Computed values

At the HSE06 ΔSCF on r2SCAN+rVV10 geometries level, a surface Zr atom (bonded to 6 O, and to S of the adsorbate; 1.1 Å below the adsorbate-free surface's top heavy atom) beside intact adsorbed BuSH on bare monoclinic ZrO2(-111) (coverage 0.75 per nm²) (remark: its lab check passed, but had no case like this; at best metastable, as a reacted form is lower; less sure for a transition metal in a compound) shows a zirconium 3d5/2 core-electron binding energy shift (ΔCEBE) from the same level in the substrate of 0.09 eV.